Computed values

With HSE06 on r²SCAN geometries, we obtain for a Zn atom (bonded to 4 O; 3.89 Å from the defect) at interstitial H (charge -1; as H on metal; nearest metals Zn at 1.6 Å, Zn at 1.7 Å, In at 3.0 Å, Zn at 3.0 Å and In at 3.1 Å) in In-Zn-O in the amorphous phase (In:Zn at. ratio 1:3) (remark: such values missed their lab check; a learned potential made the glass; the structure isn't a minimum in HSE06; usually not the lowest form at this charge) a quadrupole coupling C_Q of ⁶⁷Zn of -18.2 MHz. Calculations on a Zn atom (bonded to 4 O; 3.75 Å from the defect) at an O vacancy holding one H (charge +1; as H on metal; the missing O was bonded to 1 Ga and 2 Zn; nearest metals Ga at 1.7 Å, Zn at 1.9 Å, Zn at 3.3 Å, Zn at 3.3 Å and Ga at 3.3 Å) in Ga-Zn-O in the amorphous phase (Ga:Zn at. ratio 1:2) with LAK on r²SCAN geometries (remark: such values missed their lab check; a learned potential made the glass) yield a quadrupole coupling C_Q of ⁶⁷Zn of 30.5 MHz.